Computed values

Li5HF4 (R-3m) (+3% biaxial strain in the (0001) plane, other dimensions held) was studied in HSE06 hybrid DFT, where its computed electronic band gap equals 6.37 eV. Within HSE06 hybrid DFT, Ru2InSn (P4/mmm) is found to have a K_0 of 199 GPa.